Calculated properties

extra Cu atom in OSG (SiCOH) with a CH3:Si ratio of 1:3, in charge state +1, mean value across supercells by HSE06 on r2SCAN geometries (remark: not checked against measurements; the glass is a bond-switching model) -> barrier to migrate 10 Å from its lowest site 0.74 eV
Cu atom inserted into amorphous Zn2SiO4, in charge state +1, mean value across supercells by PBEsol on r2SCAN geometries (remark: not checked against measurements; a learned potential made the glass) -> barrier to migrate 10 Å from its lowest site 1.44 eV
an extra Cu atom in amorphous SiOCN with 11% H, charge 0, mean over cells by PBEsol on r2SCAN geometries (remark: not checked against measurements; the glass is a bond-switching model) -> barrier to migrate 10 Å from its lowest site 1.67 eV
interstitial Mg atom in hydrogenated amorphous silicon containing 10 at.% hydrogen, in charge state 0, mean value across supercells by DD-PBE0 on r2SCAN geometries (remark: not checked against measurements; a learned potential made the glass; a saddle is unconfirmed; charge or spin leaves the guest in some cells; an electronic state is unsure; may be too low, as a lower state was found) -> barrier to migrate 10 Å from its lowest site 1.96 eV
an extra Mg atom in amorphous AlN, charge +2, mean over cells by r2SCAN (remark: not checked against measurements; a learned potential made the glass) -> barrier to migrate 10 Å from its lowest site 2.79 eV
Na_i in a-SiOCN:H (11% H), in charge state +1, mean value across supercells by r2SCAN+rVV10 on r2SCAN geometries (remark: not checked against measurements; the glass is a bond-switching model) -> barrier to migrate 10 Å from its lowest site 0.89 eV
Ca atom inserted into amorphous Ta2O5, in charge state +2, mean value across supercells by r2SCAN (remark: not checked against measurements; a learned potential made the glass) -> barrier to migrate 10 Å from its lowest site 2.58 eV
interstitial Zn atom in amorphous hydrogenated silicon nitride, a-SiN:H, containing 20 at.% H, in charge state 0, mean value across supercells by PBEsol on r2SCAN geometries (remark: not checked against measurements; the glass is a bond-switching model; a lower path may be missing; the guest binds to a flaw of the glass in some cells) -> barrier to migrate 10 Å from its lowest site 2.06 eV
an extra Sn atom in amorphous InGaZnO4, charge +4, mean over cells by PBEsol on r2SCAN geometries (remark: not checked against measurements; a learned potential made the glass; a lower path may be missing) -> barrier to migrate 10 Å from its lowest site 3.50 eV
excess In atom dissolved in methylated organosilicate (SiCOH), one –CH3 per Si, in charge state +1, mean value across supercells by DD-PBE0 on r2SCAN geometries (remark: not checked against measurements; the glass is a bond-switching model) -> barrier to migrate 10 Å from its lowest site 0.83 eV
interstitial K in amorphous BN with sp²-hybridized bonding, in charge state +1, mean value across supercells by PBEsol on r2SCAN geometries (remark: not checked against measurements; the glass is a bond-switching model; the guest binds to a flaw of the glass in some cells; may be too low, as a lower state was found; a saddle is unconfirmed; a lower path may be missing) -> barrier to migrate 10 Å from its lowest site 2.97 eV
excess La atom dissolved in methylated organosilicate (SiCOH), one –CH3 per Si, in charge state +1, mean value across supercells by r2SCAN+rVV10 on r2SCAN geometries (remark: not checked against measurements; the glass is a bond-switching model; charge or spin leaves the guest in some cells; a saddle is unconfirmed; a lower path may be missing) -> barrier to migrate 10 Å from its lowest site 3.72 eV
one Cu interstitial in phosphorus-doped silica glass with one P per eight Si, in charge state +1, mean value across supercells by DD-PBE0 on r2SCAN geometries (remark: not checked against measurements; the glass is a bond-switching model) -> barrier to migrate 10 Å from its lowest site 1.04 eV
Cu atom inserted into amorphous AlN, in charge state +1, mean value across supercells by r2SCAN (remark: not checked against measurements; a learned potential made the glass; a lower path may be missing) -> barrier to migrate 10 Å from its lowest site 2.59 eV
Cd dissolved interstitially in a-SiCN:H with 39% H, in charge state 0, mean value across supercells by DD-PBE0 on r2SCAN geometries (remark: not checked against measurements; the glass is a bond-switching model) -> barrier to migrate 10 Å from its lowest site 1.02 eV
Al atom inserted into amorphous Y2O3, in charge state +3, mean value across supercells by DD-PBE0 on r2SCAN geometries (remark: not checked against measurements; a learned potential made the glass; may be too low, as a lower state was found) -> barrier to migrate 10 Å from its lowest site 3.81 eV
excess Zn atom dissolved in methylated organosilicate (SiCOH), one –CH3 per Si, in charge state 0, mean value across supercells by r2SCAN (remark: not checked against measurements; the glass is a bond-switching model; a lower path may be missing) -> barrier to migrate 10 Å from its lowest site 1.30 eV
Ru atom inserted into amorphous MgSiO3, in charge state 0, mean value across supercells by PBEsol on r2SCAN geometries (remark: not checked against measurements; a learned potential made the glass; a lower path may be missing) -> barrier to migrate 10 Å from its lowest site 1.50 eV
additional Sn atom in organosilicate glass (SiCOH) with a 25% fraction of CH2 bridging groups, in charge state 0, mean value across supercells by HSE06 on r2SCAN geometries (remark: not checked against measurements; the glass is a bond-switching model) -> barrier to migrate 10 Å from its lowest site 2.40 eV
Tl atom inserted into amorphous Si3N4, in charge state +1, mean value across supercells by PBEsol on r2SCAN geometries (remark: not checked against measurements; a learned potential made the glass; the guest binds to a flaw of the glass in some cells; a lower path may be missing) -> barrier to migrate 10 Å from its lowest site 5.71 eV
an extra Ca atom in organosilicate glass (SiCOH) with one methyl group to each Si, charge +2, mean over cells by r2SCAN (remark: not checked against measurements; the glass is a bond-switching model; a saddle is unconfirmed) -> barrier to migrate 10 Å from its lowest site 1.79 eV
Li atom inserted into amorphous Ga2O3, in charge state +1, mean value across supercells by HSE06 on r2SCAN geometries (remark: not checked against measurements; a learned potential made the glass) -> barrier to migrate 10 Å from its lowest site 1.92 eV
one Ga interstitial in phosphorus-doped silica glass with one P per eight Si, in charge state +1, mean value across supercells by DD-PBE0 on r2SCAN geometries (remark: not checked against measurements; the glass is a bond-switching model) -> barrier to migrate 10 Å from its lowest site 1.11 eV
interstitial Co in borosilicate glass at 4 B : 15 Si, in charge state +1, mean value across supercells by HSE06 on r2SCAN geometries (remark: not checked against measurements; the glass is a bond-switching model) -> barrier to migrate 10 Å from its lowest site 0.70 eV